First-principles data

Crystal	Space group	Theory	Total magnetic moment per atom [μ_B/atom]	measured
orthorhombic Pd3Ni	Cmcm	r2SCAN	0.49	-
monoclinic Pu2CeBr6	C2/m	r2SCAN+rVV10	1.56	-
Fe2CoPt2	C2/m	r2SCAN	1.75	-
Sr2MnRh4Sb3	P-4m2	r2SCAN	0.00	-
orthorhombic Ni2Sc6Te	Immm	r2SCAN	0.06	-
tetragonal Zn4ZrSc3	P4/mmm	r2SCAN	0.05	-
Ba2CaCu4O8	Cmmm	r2SCAN	0.00	-
monoclinic Pu2S3O12	C2/c	r2SCAN+U	0.59	-
monoclinic PuSrK2Br6	P21/c	r2SCAN+U	0.60	-
tetragonal Al2CuRh2FeTi2	P-4m2	r2SCAN	0.00	-
monoclinic Ni7Fe5	C2/m	r2SCAN	1.60	-
tetragonal Sn3Pd12Co	P4/mmm	r2SCAN	0.21	-
hexagonal Nb3FeS6	P6322	r2SCAN	0.00	-
Y6Ag2C	P21/c	r2SCAN	0.00	-
tetragonal Sr-122	I4/mmm	r2SCAN	0.00	-
triclinic CuMn2V3P6O24	P1	r2SCAN+U	0.00	-
Ra2La2NiW2O12	R-3m	r2SCAN+U	0.11	-
monoclinic V2NpCsO8	C2/m	r2SCAN+U	0.17	-
orthorhombic Al3Ti5	Cmmm	r2SCAN	0.00	-
monoclinic RbCuAlP2O8	P21/c	r2SCAN	0.00	-
orthorhombic SnY4SbN	Cmcm	r2SCAN+rVV10	0.22	-
rhombohedral TiCr3Cu2S8	R-3m	r2SCAN	0.58	-
monoclinic VK3Cl7	Cm	r2SCAN+U+rVV10	0.09	-
rhombohedral MnAg2TlBr6	R3	r2SCAN+U+rVV10	0.00	-
monoclinic NiMnSi	P21/m	r2SCAN	1.05	NiMnSi (orthorhombic Co2P type, Pnma): saturation moment per atom = 0.837 μB (powder, Faraday method)
orthorhombic NiCo2Zr	Cmcm	r2SCAN	0.00	-
orthorhombic UCuCsSe3	Cmcm	r2SCAN+rVV10	0.33	-
trigonal Mn2Rb3GeCl9	P-3m1	r2SCAN+U+rVV10	0.00	-
Ni4Rh5	I4/mmm	r2SCAN	0.85	-
monoclinic HfAg3F9	Cc	r2SCAN	0.00	-
rhombohedral Rh3CaSr2O8	R3m	r2SCAN	0.00	-
LiCeI3	P21/m	r2SCAN+U	0.40	-